Computed values

Q: What does DD-PBE0 give for H_O in low-density a-InGaZnO4 (4.75 g/cm³) (site mean) (remark: a learned potential made the glass; not checked against measurements; some of its traps are shallow in r2SCAN, and may ionise in a larger cell)?
A: The trap depth Ec − Et (1-/1+) is 0.22 eV and the thermodynamic transition level ε(+1/-1) measured downwards from the CBM, after any downhill hop in each charge state is 0.10 eV.